Simulation summary

HSE06 on r2SCAN+rVV10 geometries gives an unsupported (100) nanosheet comprising 6 cationic layers of orthorhombic Pca21-ZrO2 (26 Å² surface cell with 1 O chemisorbed on each side in a peroxide configuration, polar along [001]) (remark: this method missed its lab check; it may have no barrier to the lower form; only metastable; the k-mesh can miss a band edge) an ionisation energy (from the bulk band edge, mean of both faces) of 8.45 eV.
HSE06 on r2SCAN+rVV10 geometries gives an unsupported (101) nanosheet comprising 8 cationic layers of orthorhombic Pca21-Hf0.5Zr0.5O2 (spontaneous polarization along c, Hf/Zr/Hf/Zr plane sequence, 1 OH⁻/37 Å² added to the + face, 1 H⁺/37 Å² to the − face) (remark: not checked against measurements; sensitive to the arrangement of H; the k-mesh can miss a band edge) an ionisation energy (polarization's positive face) of 6.95 eV, an ionisation energy (polarization's negative face) of 6.72 eV, an electron affinity (polarization's positive face) of 1.61 eV, an electron affinity (polarization's negative face) of 1.38 eV and a computed band gap (counting any surface states) of 5.34 eV.
one-shot HSE06 on r2SCAN+rVV10 orbitals and geometries gives an unsupported (101) nanosheet comprising 10 cationic layers of orthorhombic Pca21-HfO2 (polar along c, both faces bare) (remark: this method missed its lab check; it may have no barrier to the lower form; only metastable; the k-mesh can miss a band edge) an ionisation energy (from the bulk band edge, polarization's positive face) of 5.66 eV and an ionisation energy (from the bulk band edge, polarization's negative face) of 9.22 eV.
HSE06 on r2SCAN+rVV10 geometries gives a free-standing (101)-cut membrane of rutile-structured TiO2 (P42/mnm) comprising 6 cationic layers (clean surface) (remark: not checked against measurements; the k-mesh can miss a band edge) an ionisation energy (mean of both faces) of 7.70 eV, an electron affinity (mean of both faces) of 4.11 eV and a computed band gap (counting any surface states) of 3.59 eV.